First-principles data

crystal, symmetry, theory, result
magnesium cadmium telluride Mg₂CdTe₃, Cc, HSE, theoretical direct band gap 2.64 eV; crystallographic density D_x 4.39 g/cm3; decomposition energy (negative if stable) 3 meV atom⁻¹
MnPt4Zn3, I4/mmm, r²SCAN, magnetic moment per atom 0.0 Bohr magnetons per atom